Calculated properties

## L21 GaNi2Sc, neutral nickel on the scandium site, 32 atoms per supercell
HSE06 results
density of states N(E) averaged over approximately EF ± 0.4 eV: 0.438 states/eV per atom

## tetragonal manganese aluminum (MnAl) in No. 123, gallium-for-aluminum substitution, x_Ga = 25%
PBEsol results
density of states N(E) averaged over approximately EF ± 0.4 eV: 0.575 states/eV per atom
spin polarisation of the electronic states near the Fermi level: -37.37 %
net spin magnetic moment per cell: 9.16 μ_B
highest spin moment of any atom: 2.333 μ_B

## cubic NiIrV6 in No. 200, gold-for-iridium substitution, 1 out of 4
HSE06 results
density of states N(E) averaged over approximately EF ± 0.4 eV: 0.748 states/eV per atom

## tetragonal Al3Rh2Ru in No. 123, neutral aluminum vacancy (14-fold site), 24 atoms per supercell
HSEsol results
density of states N(E) averaged over approximately EF ± 0.4 eV: 0.339 states/eV per atom

## triclinic RhIr5Hf6 in No. 2, neutral iridium on the hafnium site (site 1 of 3), 24 atoms per supercell
r2SCAN+rVV10 results
density of states N(E) averaged over approximately EF ± 0.4 eV: 0.480 states/eV per atom

## orthorhombic Ga2Ni2Ba in No. 63, neutral barium vacancy, 30 atoms per supercell
HSE06 results
density of states N(E) averaged over approximately EF ± 0.4 eV: 0.465 states/eV per atom

## Ta2Se, neutral Ta vacancy (13-fold site) in a sheet, 54-atom cell
mBEEF results
density of states N(E) averaged over approximately EF ± 0.4 eV: 0.516 states/eV per atom

## NiSi in Pmmn, Fe substituting for Ni, 1 in 16
r2SCAN results
density of states N(E) averaged over approximately EF ± 0.4 eV: 0.236 states/eV per atom

## Y5Pt2Ag in Fmmm
PBEsol results
density of states N(E) averaged over approximately EF ± 0.4 eV: 1.029 states/eV per atom

## rhombohedral PtTi7C5 in No. 166, intermediate pair
HSE03 results
density of states N(E) averaged over approximately EF ± 0.4 eV: 0.423 states/eV per atom

## triclinic Ti2Zr2Se5Te3 in No. 1, arsenic-for-tellurium substitution (site 2 of 3), 1 out of 9
HSEsol results
density of states N(E) averaged over approximately EF ± 0.4 eV: 0.139 states/eV per atom

## hexagonal Ta3HfC2 in No. 194
r2SCAN+rVV10 results
density of states N(E) averaged over approximately EF ± 0.4 eV: 0.548 states/eV per atom

## hexagonal MoTa2N3 in No. 189, neutral nitrogen vacancy, 36 atoms per supercell
LDA results
density of states N(E) averaged over approximately EF ± 0.4 eV: 0.461 states/eV per atom

## trigonal GaBaP2O8 in No. 147
r2SCAN+D3(BJ)-ATM+SOC results
density of states N(E) averaged over approximately EF ± 0.4 eV: 0.654 states/eV per atom

## tetragonal Ag5Sc in No. 123, copper-for-silver substitution (next to 10 Ag), 1 out of 20
PBEsol results
density of states N(E) averaged over approximately EF ± 0.4 eV: 0.443 states/eV per atom

## orthorhombic Ga2Pd5Ba in No. 71
PBEsol results
density of states N(E) averaged over approximately EF ± 0.4 eV: 0.323 states/eV per atom

## beta-Mn-type Al2Mo3C
rev-vdW-DF2 results
density of states N(E) averaged over approximately EF ± 0.4 eV: 0.665 states/eV per atom

## TiTa3Nb2C3 in P3m1, neutral Nb-on-Ta antisite (site 3 of 3), 36-atom cell
MS-PBEl results
density of states N(E) averaged over approximately EF ± 0.4 eV: 0.496 states/eV per atom

## ZrTi2PdSi4 in Pm, Ge substituting for Si (next to 2 Pd, 2 Si and 4 Ti), 25% Ge
LDA results
density of states N(E) averaged over approximately EF ± 0.4 eV: 0.524 states/eV per atom

## monoclinic SnAg5 in No. 12
HSE06 results
density of states N(E) averaged over approximately EF ± 0.4 eV: 0.229 states/eV per atom

## tetragonal Al2CuPd in No. 123, cobalt-for-copper substitution, 1 out of 8
GAM results
density of states N(E) averaged over approximately EF ± 0.4 eV: 0.266 states/eV per atom

## tetragonal BiSn2In9 in No. 123
PBEsol results
density of states N(E) averaged over approximately EF ± 0.4 eV: 0.504 states/eV per atom

## D019 Co3W in No. 194, rhenium-for-tungsten substitution, 1 out of 6
HSE12 results
remark: doubtful: the cells may be in different spin or electronic states, so their differences needn't come from the stated change
density of states N(E) averaged over approximately EF ± 0.4 eV: 0.415 states/eV per atom
spin polarisation of the electronic states near the Fermi level: 13.72 %
net spin magnetic moment per cell: 30.36 μ_B
highest spin moment of any atom: 1.889 μ_B

## tetragonal BiSc4Te3 in No. 139
PBEsol results
density of states N(E) averaged over approximately EF ± 0.4 eV: 0.672 states/eV per atom

## Ba3Ga2Al3 in P63/mmc, K substituting for Ba (14-fold site), 1 in 12
r2SCAN results
density of states N(E) averaged over approximately EF ± 0.4 eV: 0.426 states/eV per atom

## tetragonal IrSr5Ba4 in No. 139, neutral strontium vacancy (14-fold site), 30 atoms per supercell
r2SCAN results
density of states N(E) averaged over approximately EF ± 0.4 eV: 1.163 states/eV per atom

## rhombohedral Ga2B5N6P in No. 160
LDA results
density of states N(E) averaged over approximately EF ± 0.4 eV: 0.041 states/eV per atom

## trigonal Zr6N in No. 162
PBEsol results
density of states N(E) averaged over approximately EF ± 0.4 eV: 0.931 states/eV per atom

## orthorhombic CdCu2Ca5 in No. 69, lithium-for-cadmium substitution, 1 out of 4
PBEsol results
density of states N(E) averaged over approximately EF ± 0.4 eV: 0.717 states/eV per atom

## monoclinic Mg9Ca2Ba in No. 12, copper-for-magnesium substitution (site 2 of 3), 1 out of 27
r2SCAN results
density of states N(E) averaged over approximately EF ± 0.4 eV: 0.599 states/eV per atom

## Rh2SnPb3 in Fmm2
LDA results
density of states N(E) averaged over approximately EF ± 0.4 eV: 0.540 states/eV per atom

## monoclinic Ge6Si5C in No. 6, neutral silicon vacancy (site 1 of 5), 72 atoms per supercell
HISS results
remark: doubtful: a label or description may not fit the structure that was computed
density of states N(E) averaged over approximately EF ± 0.4 eV: 0.071 states/eV per atom